Calculated properties

gas-phase reaction e + Ru(CO)2(PH3) → PH3⁺ + Ru(CO)2 + 2e by ωB97M-V//ωB97X-D3(BJ) (remark: not checked against measurements) -> thermochemical threshold energy at 0 K 11.19 eV
reaction Co(CO)(NO)(PH3)(g) + e⁻ → Co(CO)(NO)⁻(g) + PH3⁺(g) + e⁻ by ωB97M-V//ωB97X-D3(BJ) (remark: not checked against measurements; spin-contaminated) -> thermochemical threshold energy at 0 K 9.40 eV
gas-phase dissociative ionization e⁻ + GeMeCl → GeMe + Cl⁺ + 2 e⁻ by ωB97M-V//ωB97X-D3(BJ) (remark: not checked against measurements) -> thermochemical threshold energy at 0 K 17.16 eV
gas-phase ion-pair formation e⁻ + BCl(NEt2) → BCl⁻ + NEt2⁺ (rearranged) + e⁻ by r2SCAN-D4//ωB97X-D3(BJ) (remark: not checked against measurements) -> thermochemical threshold energy at 0 K 8.88 eV
dissociation of an isolated CoCl2(AsH3) molecule into CoCl(AsH3) and Cl⁻ upon capture of a free electron by B2GP-PLYP-D3(BJ)//ωB97X-D3(BJ) (remark: not checked against measurements) -> thermochemical threshold energy at 0 K -0.35 eV
gas-phase dissociative electron attachment e⁻ + 4-FC6H4NH2 → C6H5FN⁻ (SMILES [NH]c1ccc(F)cc1) + H, parent molecule: 4-fluoroaniline by ωB97M-V//ωB97X-D3(BJ) (remark: not checked against measurements) -> thermochemical threshold energy at 0 K 2.26 eV
gas-phase dissociative electron attachment e⁻ + SiH2Ph → SiHPh⁻ + H by PBE0-D3(BJ)//ωB97X-D3(BJ) (remark: not checked against measurements) -> thermochemical threshold energy at 0 K 1.62 eV
dissociation of an isolated CrO2I2 molecule into CrOI2 and O⁻ upon capture of a free electron by B2GP-PLYP-D3(BJ)//ωB97X-D3(BJ) (remark: not checked against measurements; the double hybrid and the other functionals disagree; spin-contaminated) -> thermochemical threshold energy at 0 K 4.80 eV
gas-phase dissociative ionization e⁻ + PH2(OtBu) → PH(OtBu)⁺ + H + 2 e⁻ by PBE0-D3(BJ)//ωB97X-D3(BJ) (remark: not checked against measurements) -> thermochemical threshold energy at 0 K 10.58 eV
the gas-phase dissociative electron attachment e⁻ + BrF5 → BrF4 + F⁻ by CCSD(T)//ωB97X-D3(BJ) (remark: not checked against measurements) -> thermochemical threshold energy at 0 K -0.82 eV
gas-phase ion-pair formation e⁻ + ZnMe(OEt) → Zn(OEt)⁻ + CH3⁺ + e⁻ by PBE0-D3(BJ)//ωB97X-D3(BJ) (remark: not checked against measurements) -> thermochemical threshold energy at 0 K 11.49 eV
gas-phase dissociative electron attachment e⁻ + PhNMe2 → C8H10N (SMILES [CH2]N(C)c1ccccc1) + H⁻, parent molecule: N,N-dimethylaniline by r2SCAN-D4//ωB97X-D3(BJ) (remark: not checked against measurements) -> thermochemical threshold energy at 0 K 2.93 eV
gas-phase dissociative ionization e⁻ + BH2Ph → BH2 + Ph⁺ + 2 e⁻ by ωB97M-V//ωB97X-D3(BJ) (remark: not checked against measurements) -> thermochemical threshold energy at 0 K 13.28 eV
gas-phase DI channel e⁻ + SF2Cl → 2e⁻ + SF2⁺ + Cl by B2GP-PLYP-D3(BJ)//ωB97X-D3(BJ) (remark: not checked against measurements) -> thermochemical threshold energy at 0 K 10.98 eV
gas-phase dissociative ionization e⁻ + Mo(CO)(PMe3) → Mo(PMe3) + CO⁺ + 2 e⁻ by B2GP-PLYP-D3(BJ)//ωB97X-D3(BJ) (remark: not checked against measurements; spin-contaminated; a ground state's spin is unsure) -> thermochemical threshold energy at 0 K 15.97 eV
gas-phase dissociative electron attachment e⁻ + TiCp(OMe)2 → Ti(OMe)2 + Cp⁻ by ωB97M-V//ωB97X-D3(BJ) (remark: not checked against measurements) -> thermochemical threshold energy at 0 K 2.24 eV
gas-phase dissociative electron attachment e⁻ + SiCl4(NHMe2) → SiCl3(NHMe2)⁻ (as loosely held pieces) + Cl by ωB97M-V//ωB97X-D3(BJ) (remark: not checked against measurements) -> thermochemical threshold energy at 0 K 1.50 eV
the gas-phase dissociative ionization e⁻ + Sn(OH)(dmap) → Sn(dmap)⁺ + OH + 2 e⁻, dmap: 1-dimethylamino-2-propoxo by r2SCAN-D4//ωB97X-D3(BJ) (remark: not checked against measurements) -> thermochemical threshold energy at 0 K 9.48 eV
gas-phase dissociative electron attachment e⁻ + RhMeCl2 → RhCl2⁻ + CH3 by ωB97M-V//ωB97X-D3(BJ) (remark: not checked against measurements; a ground state's spin is unsure) -> thermochemical threshold energy at 0 K -1.53 eV
the gas-phase dissociative ionization e⁻ + AsCl2 → AsCl + Cl⁺ + 2 e⁻ by r2SCAN-D4//ωB97X-D3(BJ) (remark: not checked against measurements) -> thermochemical threshold energy at 0 K 16.27 eV
the gas-phase dissociative electron attachment e⁻ + Al(iBu)Cl2 → Al(iBu)Cl + Cl⁻ by PBE0-D3(BJ)//ωB97X-D3(BJ) (remark: not checked against measurements) -> thermochemical threshold energy at 0 K 1.43 eV
TaO(OH)⁻ formation through loss of neutral OH in DEA to gaseous TaO(OH)2 by CCSD(T)//ωB97X-D3(BJ) (remark: not checked against measurements) -> thermochemical threshold energy at 0 K 4.27 eV
I⁻ formation from gas-phase ZnI by electron attachment with loss of atomic Zn by CCSD(T)//ωB97X-D3(BJ) (remark: not checked against measurements) -> thermochemical threshold energy at 0 K -1.92 eV
gas-phase dissociative ionization e⁻ + Ti(OMe)4 → Ti(OMe)3 + OCH3⁺ (rearranged) + 2 e⁻ by B2GP-PLYP-D3(BJ)//ωB97X-D3(BJ) (remark: not checked against measurements) -> thermochemical threshold energy at 0 K 11.29 eV
the gas-phase dissociative electron attachment e⁻ + SnH3(tBu) → SnH2(tBu)⁻ + H by PBE0-D3(BJ)//ωB97X-D3(BJ) (remark: not checked against measurements) -> thermochemical threshold energy at 0 K 1.31 eV
dissociative ionization of gaseous CoCl2 into CoCl + Cl⁺ + 2 e⁻ by electron impact by PBE0-D3(BJ)//ωB97X-D3(BJ) (remark: not checked against measurements) -> thermochemical threshold energy at 0 K 17.22 eV
dissociative ionization of gaseous MoFCl5 into MoCl5 + F⁺ + 2 e⁻ by electron impact by ωB97M-V//ωB97X-D3(BJ) (remark: not checked against measurements) -> thermochemical threshold energy at 0 K 19.94 eV
gas-phase DI channel e⁻ + RuO2H → 2e⁻ + RuO2⁺ + H by r2SCAN-D4//ωB97X-D3(BJ) (remark: not checked against measurements) -> thermochemical threshold energy at 0 K 12.61 eV
gas-phase DI channel e⁻ + ZrOI → 2e⁻ + ZrI⁺ + O by B2GP-PLYP-D3(BJ)//ωB97X-D3(BJ) (remark: not checked against measurements) -> thermochemical threshold energy at 0 K 14.37 eV
dissociative electron capture by gaseous RuCl(OH) to give Ru(OH)⁻ and atomic chlorine by ωB97M-V//ωB97X-D3(BJ) (remark: not checked against measurements; a ground state's spin is unsure) -> thermochemical threshold energy at 0 K 3.28 eV
gas-phase dissociative electron attachment e⁻ + SnMeCl → SnMe⁻ + Cl by r2SCAN-D4//ωB97X-D3(BJ) (remark: not checked against measurements) -> thermochemical threshold energy at 0 K 2.98 eV
gas-phase reaction e + Mg(NCO)2 → NCO⁺ + Mg(NCO) + 2e by ωB97M-V//ωB97X-D3(BJ) (remark: not checked against measurements) -> thermochemical threshold energy at 0 K 16.46 eV